[r²SCAN with half a core hole] a-InZnO (In:Zn = 2:1), O atom (neighbours In at 2.09 Å (which has 5 O), In at 2.13 Å (6 O), In at 2.22 Å (6 O), In at 2.23 Å (6 O)), pristine structure from quench run 2, 1 eV line broadening, absolute energy scale set by the measured peak of ZnO (remark: such values missed their lab check; a learned potential made the glass): rising-edge energy at 0.25 Mb in the O K-edge absorption spectrum = 531.85 eV, O K-edge XAS intensity-weighted average energy (IWAE, 528–548 eV) = 538.39 eV, O K-edge XAS peak position (1st of 3 peaks) = 533.6 eV, position of the 2nd of 3 oxygen K-edge absorption peaks = 538.7 eV, photon energy at the 3rd of 3 O K-edge absorption maxima = 540.9 eV